| Compound | Case | Functional | Shortest bond from adsorbate O to surface Pd [Å] |
|---|---|---|---|
| OH adsorbed on the clean Pd(111) surface | molecular adsorbate, areal density 0.95 nm⁻² | RPBE | 2.19 |